DFT results

An In atom (with a share of the trapped electrons; neighbours O at 2.12, 2.17, 2.20 and 2.57 Å; nearest metal Ga at 2.95 Å; 1.68 Å from the defect) at an O vacancy (charge 0; the missing O was bonded to 1 In, 1 Ga and 1 Zn; nearest metals In at 1.7 Å, Ga at 1.7 Å, Zn at 2.4 Å, Ga at 3.0 Å and Zn at 3.7 Å) in amorphous InGaZnO4 of low density (4.75 g/cm³) was studied in HSE06 on r2SCAN geometries (remark: such values missed their lab check, which had only other elements; a learned potential made the glass), where its ¹¹⁵In quadrupole coupling C_Q (eQV_zz/h) equals -267 MHz and its ηQ equals 0.32.